Computed values

AlFLiP (P6₃mc, #186) by DFT-PBE → electron effective mass m* 0.14 m0
PZT 50/50 (P4mm, #99), (001) plane strained biaxially by -0.8% by DFT-PBEsol → elastic strain energy 0.853 meV/atom, average in-plane stress (σxx + σyy)/2 (tensile > 0) -1.249 GPa
NbS2, sheet by GFN1-xTB (tight binding) → DOS within ~0.2 eV of EF 1.168 states/eV per atom
ordered Ge₀.₇₅Si₀.₂₅ (P-4m2, #115) by DFT-PBEsol → lowest optical-branch frequency at the BZ center (negative for an imaginary mode) 80.90 1/cm
F₃Ga₂In₂N₃ (R3, #146) by PET-MAD-S 1.6 (machine-learned potential) → C44 23.95 GPa, isotropic Poisson ratio (VRH) 0.288, longitudinal wave velocity of the polycrystalline aggregate 5.233 km s⁻¹, speed of sound (shear waves, polycrystal) 2.854 km s⁻¹, ΘD (elastic) 396.9 K
HfTa2Fe (P4/mmm) by PET-OMat-S (machine-learned potential) → C44 61.07 GPa, isotropic Poisson ratio (VRH) 0.355, longitudinal wave velocity of the polycrystalline aggregate 3.998 km s⁻¹, speed of sound (shear waves, polycrystal) 1.897 km s⁻¹, ΘD (elastic) 246.2 K
Ge₃N₈Si₂Sn (Pm, #6), (001) plane strained biaxially by +2.4% by DFT-r2SCAN → longest center-to-vertex distance in the Sn coordination polyhedron 2.005 Å, lattice strain perpendicular to the (001) planes -1.845 %
C₂SiW (P6₃mc, #186) by DFT-PBE → density ρ 8.296 g/cm3, avg. NN distance rNN 1.945 Å, a-axis lattice constant 3.109 Å, c-axis lattice parameter 11.28 Å, mean distance between the tungsten site and the 4 closest atoms 2.064 Å
PtNiCu2 (C2/m) by DFT-PBE → total density of states (TDOS) at EF 0.590 states/eV per atom, mean carrier speed at the Fermi energy 4.593 10⁵ m/s, Hill-averaged shear modulus GH 69.36 GPa, VRH Young's modulus 184.8 GPa, isotropic Poisson ratio (VRH) 0.333, longitudinal wave velocity of the polycrystalline aggregate 4.709 km s⁻¹
AgBr₈SbSn₂ (P4mm, #99) by rev-vdW-DF2 → volume 40.7 Å^3/atom
CuSn2SbBr8 (P4mm) by rev-vdW-DF2 → density ρ 4.589 g/cm3, avg. NN distance rNN 2.778 Å, a-axis lattice constant 5.412 Å, c-axis lattice parameter 13.12 Å, average distance from the Br site to its first coordination shell 2.846 Å
Al₂Ba₃Si₂ (Immm, #71), (001) plane strained biaxially by -1% by DFT-PBEsol → DOS within ~0.2 eV of EF 0.540 states/eV per atom, elastic strain energy 1.613 meV/atom, average in-plane stress (σxx + σyy)/2 (tensile > 0) -0.781 GPa
NaCl-type SeZr by MACE-MPA-0 (machine-learned potential) → volume 20.6 Å^3/atom
AlGaIn₂S₆ (P-6m2, #187), P = 2 GPa by HSE06@PBE → calculated band-gap energy 1.42 eV
MgSe₂Sr (R-3m, #166) by PET-MAD-S 1.6 (machine-learned potential) → Hill-averaged shear modulus GH 31.77 GPa, VRH Young's modulus 79.88 GPa, C11 91.34 GPa, C12 36.27 GPa, C13 35.07 GPa, C33 98.28 GPa
Co₂Fe₂NiPd (Cm, #8) by PET-OMat-S (machine-learned potential) → volume 12.0 Å^3/atom
CNNb₂ (Imm2, #44) by DFT-PBE → a-axis lattice constant 3.006 Å, b-axis lattice constant 5.734 Å, c-axis lattice parameter 5.211 Å, density ρ 7.832 g/cm3, avg. NN distance rNN 2.232 Å, minimum distance from C to its nearest neighbors 2.240 Å
Cd₂HgSTe₂ (Imm2, #44), -0.8% [001] uniaxial strain by DFT-r2SCAN → a-axis lattice constant 4.524 Å, b-axis lattice constant 4.526 Å, c-axis lattice parameter 18.68 Å, density ρ 6.189 g/cm3, avg. NN distance rNN 2.712 Å, minimum distance from Te to its nearest neighbors 2.812 Å
NiPdRu₂Si₈ (P2/m, #10) by DFT (LDA) (remark: doubtful: it includes the strain energy of another functional's geometry) → formation energy per atom -0.37 eV per atom
S₄TaW (P-6m2, #187) by DFT-PBE → DOS within ~0.2 eV of EF 0.382 states/eV per atom
SSeSn (P6₃mc, #186) by LDA+SOC → total density of states (TDOS) at EF 0.380 states/eV per atom
RuAl2 (I4/mmm), -0.5% uniaxial strain along [100] by DFT-PBEsol → lowest optical-branch frequency at the BZ center (negative for an imaginary mode) 253.1 1/cm
cubic SrRuO3 (Pm-3m) by DFT-PBEsol → density ρ 6.590 g/cm3, avg. NN distance rNN 2.115 Å, a-axis lattice constant 3.907 Å, minimum Ru–neighbor distance d_min 1.954 Å; vs experimental value: SrRuO3 (orthorhombic, Pnma): density 6.484 g/cm³
ordered Hf₀.₅Zr₀.₅Se₂ (Cmmm, #65) by PET-OMAD-S (machine-learned potential) → total-energy difference E − E_P-4m2 -141.2 meV/atom
As₂MnNb (P-3m1, #164), (0001) plane strained biaxially by +2%, remaining dimensions unchanged by MACE-MPA-0 (machine-learned potential) → elastic strain energy 5.612 meV/atom, average in-plane stress (σxx + σyy)/2 (tensile > 0) 2.576 GPa
KLiBi2O6 (R3) by DFT-PBE (remark: doubtful: the gap is so narrow that the bands may be inverted) → hole eff. mass (directional harmonic avg.) 3.251 m0
W5Mo2 (Fmmm), +1.5% biaxial strain in the (001) plane by EAM (force field) → volume 16.1 Å^3/atom
ordered Cd₀.₅Zn₀.₅S (P3m1, #156), (0001) plane strained biaxially by +4.5%, remaining dimensions unchanged by HSE06@PBE → calculated smallest direct gap 2.048 eV
ordered CdSe₀.₅Te₀.₅ (P3m1, #156), (11-20) plane strained biaxially by -0.5% by PW91 → calculated band-gap energy 0.27 eV
Li₂Nb₂O₃Te₃ (R3, #146) by DFT-PBEsol → formation energy per atom -1.27 eV per atom
PtRh (P-6m2, #187), P = 8 GPa by DFT-PBEsol → DOS within ~0.2 eV of EF 1.921 states/eV per atom, mean carrier speed at the Fermi energy 3.320 10⁵ m/s
Mo₃Se₆Te₂W (P3m1, #156), +1% [1-100] uniaxial strain by rev-vdW-DF2 → mean transverse normal strain -0.203 %